First-principles data

r2SCAN on r2SCAN+rVV10 geometries gives a surface W atom (bonded to O and 10 W, and to C of the adsorbate; 1.1 Å below the adsorbate-free surface's top heavy atom; one of 2 alike) beside the adsorbed product of the step AlMe3 → AlMe2* + Me* on W(110), with half a layer of O in threefold hollows (2×1) (coverage 0.88 per nm²) (remark: the product may have lower forms) a Bader charge of W (ground state) of 0.59 e, a Bader charge of W (with the core hole, counting its charge) of 0.02 e and a range of the initial-state W 4f7/2 shifts over the like atoms (highest less lowest) of 0.06 eV.